First-principles data

[the study of a defect (r²SCAN+rVV10, against HSE06's band edges)] HgCd2Se3 [Cc], Ge on Se's site: E_f(defect) at E_F = (E_V + E_C)/2 for the most favorable chemical potentials = 1.71 eV, formation energy of the defect on its preferred site (Fermi level at midgap, most favourable chemical potentials) = 1.71 eV
[DFT-r2SCAN] TaMn2Al5 [I4/mmm, No. 139]: ρ = 6.09 g cm⁻³, E_compound − E_competing phases = 38 meV atom⁻¹, cohesion energy = 4.36 eV/atom, D(E_F) = 0.51 per eV per atom